First-principles data

[PBE+D3(BJ)] monoclinic BiSb3Se4Te2 (Pm, monoclinic): energy of formation = -0.2 eV per atom